Calculated properties

crystal & space group & system & functional & result \\
\hline
Re2SSe3 & Cm & - & LDA & density of electronic states g(E) within roughly 0.2 eV on either side of the Fermi level 0.403 states/eV per atom \\
ordered Ga$_{0.875}$Al$_{0.125}$P & P3m1, #156 & -1% equibiaxial strain in (0001) & GGA-PBEsol & electron band mass 0.32 m0 \\